Relaxed structures from a DFT study of a free-standing (100) film of 6 cation layers cut from cubic (fluorite, Fm-3m) CeO2; with 1 HCl taken up on each face per 29 Å² cell

They can include metastable forms, forms that only their symmetry keeps from distorting, and reference structures, such as a clean host or a free molecule. Many lattices were held, and may come from another functional. Learned potentials proposed many of the starting structures, and made any amorphous part.

A film (12 Ce, 2 Cl, 2 H and 24 O atoms), relaxed in r2SCAN+rVV10:
40
Lattice="5.4268 0 0 0 5.4268 0 0 0 31.6" pbc="T T F"
Cl 4.359 3.827 7.025
H 0.515 2.413 7.232
O 1.017 1.809 7.81
O 1.759 4.547 8.104
Ce 0.162 0.024 9.027
Ce 2.626 2.87 9.039
O 4.119 1.404 10.182
O 4.054 4.116 10.317
O 1.419 1.362 10.425
O 1.317 4.063 10.524
Ce 2.743 0.029 11.725
Ce 5.415 2.719 11.726
O 4.074 1.372 13.028
O 1.361 1.376 13.104
O 1.373 4.092 13.142
O 4.084 4.087 13.066
Ce 0.022 0.012 14.443
Ce 2.711 2.739 14.443
O 1.366 1.375 15.813
O 4.08 1.377 15.762
O 1.366 4.088 15.837
O 4.08 4.09 15.787
Ce 2.736 0.026 17.156
Ce 5.425 2.727 17.156
O 1.371 1.379 18.534
O 4.086 1.374 18.458
O 4.075 4.089 18.496
O 1.361 4.093 18.572
Ce 0.031 0.01 19.875
Ce 2.702 2.747 19.874
O 4.031 1.403 21.076
O 4.133 4.104 21.175
O 1.34 1.352 21.284
O 1.406 4.063 21.416
Ce 2.875 0.016 22.572
Ce 5.339 2.596 22.561
O 4.472 0.92 23.496
O 3.729 3.658 23.789
H 3.228 3.053 24.368
Cl 1.645 1.637 24.575

A film (12 Ce, 2 Cl, 2 H and 24 O atoms), relaxed in r2SCAN+rVV10:
40
Lattice="5.4268 0 0 0 5.4268 0 0 0 31.5" pbc="T T F"
H 2.195 0.585 6.985
Cl 4.489 1.746 7.05
O 1.936 0.802 7.887
O 1.134 3.74 7.946
Ce 2.616 2.691 8.973
Ce 0.155 5.339 8.958
O 4.106 4.07 10.135
O 1.302 1.369 10.319
O 4.034 1.358 10.283
O 1.399 4.091 10.465
Ce 2.739 0.024 11.666
Ce 5.405 2.71 11.659
O 1.365 1.37 13.014
O 4.079 1.367 13.02
O 4.07 4.079 12.96
O 1.355 4.081 13.093
Ce 0.015 0.008 14.38
Ce 2.706 2.729 14.38
O 1.359 1.369 15.736
O 4.073 1.369 15.722
O 4.075 4.083 15.706
O 1.362 4.082 15.784
Ce 2.73 0.02 17.094
Ce 5.419 2.72 17.094
O 4.081 1.367 18.406
O 4.07 4.083 18.425
O 1.365 1.372 18.464
O 1.356 4.086 18.515
Ce 0.025 0.004 19.812
Ce 2.697 2.74 19.811
O 4.026 1.396 21.018
O 4.127 4.097 21.109
O 1.335 1.345 21.218
O 1.4 4.056 21.358
Ce 2.871 0.008 22.511
Ce 5.335 2.588 22.499
O 4.47 0.909 23.434
O 3.72 3.646 23.723
H 3.218 3.04 24.3
Cl 1.64 1.625 24.515
